{"formula": "low-cristobalite SiO₂ (101) facet terminated by single silanols at 4.9/nm²", "case": "Mo atom (in C10H26MoN3O; bonded to 3 N and O, and to O of the surface) of the adsorbed product of the step O-Mo(NtBu)2(NMe2)* + H2O → O-Mo(NtBu)(NHtBu)(NMe2)(OH)* (earlier: Mo(NtBu)2(NMe2)2 binds at O-H and loses NMe2 as HNMe2), coverage 0.61 × 10¹⁴ cm⁻²", "xc": "r2SCAN+rVV10", "remark": "the product may have lower forms", "d_min(Mo–N) [angstrom]": 1.73, "maximum bond distance r_max(Mo–N) [angstrom]": 1.93, "bonded Mo–O distance [angstrom]": 2.13, "Mo–O bond length to the surface [angstrom]": 1.96, "height relative to the topmost heavy atom of the surface before adsorption [angstrom]": 1.6}